Simulation summary

Q: What does r²SCAN give for an O atom (bonded to 3 In and 1 Zn; 3.36 Å from the defect) at an O vacancy (charge 0; the missing O was bonded to 2 In and 2 Zn; nearest metals In at 1.3 Å, Zn at 2.1 Å, In at 2.4 Å, Zn at 3.1 Å and Zn at 3.1 Å) in amorphous In-Ga-Zn-O (In:Ga:Zn = 2:1:3) (remark: such values missed their lab check; a learned potential made the glass)?
A: The ¹⁷O quadrupole coupling constant (C_Q) is 2.33 MHz and the η (EFG) is 0.82.

Task: estimate the LAK on r2SCAN geometries result for an O atom (bonded to 1 In and 2 Ga; 3.84 Å from the defect) (the higher in coupling of 2 such) at an O vacancy with one H 2.4 Å away (charge -1; as H on metal; the missing O was bonded to 1 In and 2 Ga; the metals nearest to the vacant site are Ga at 1.3 Å, In at 1.9 Å, Ga at 2.2 Å, Ga at 3.6 Å and In at 3.6 Å) in amorphous In-Ga oxide (In:Ga = 1:1) (remark: such values missed their lab check; a learned potential made the glass; metals trap two of the electrons, and in HSE06 such forms are almost never as stable as charge +1).
Answer: ¹⁷O quadrupole coupling constant (C_Q) 5.07 MHz

Task: estimate the HSE06 on r2SCAN geometries result for an O atom (bonded to 2 In and 2 Zn; 3.63 Å from the defect) at an O vacancy with one H 3.3 Å away (charge -1; as H on metal; the missing O was bonded to 2 In and 2 Zn; the metals nearest to the vacant site are In at 1.6 Å, Zn at 1.8 Å, Zn at 2.0 Å, Zn at 2.3 Å and Zn at 3.6 Å) in amorphous In-Ga-Zn-O (In:Ga:Zn = 5:1:6) (remark: such values missed their lab check; a learned potential made the glass; it may ionize in a larger cell; metals trap two of the electrons, and in HSE06 such forms are almost never as stable as charge +1).
Answer: ¹⁷O quadrupole coupling constant (C_Q) 2.20 MHz

Q: What does LAK on r2SCAN geometries give for an O atom (bonded to 2 In and 2 Ga; 3.68 Å from the defect) at an O vacancy holding two H (charge +2; as one H on metal and a hydroxyl; the missing O was bonded to 1 In and 2 Ga; nearest metals Ga at 1.9 Å, In at 2.2 Å, Ga at 2.5 Å, Ga at 2.8 Å and Ga at 3.6 Å) in amorphous oxide of In and Ga in the atomic ratio 1:2 (remark: such values missed their lab check; a learned potential made the glass)?
A: The ¹⁷O quadrupole coupling constant (C_Q) is -1.81 MHz.